LiMnP (P4/nmm): theory against experiment

Density: calculated: HSE06 3.02 g/cm³; HSE06+D3 3.21 g/cm³; r²SCAN+rVV10 3.18 g/cm³; r2SCAN 3.14 g/cm³ | expt.: 3.05 g/cm³ (LiMnP type, measured density)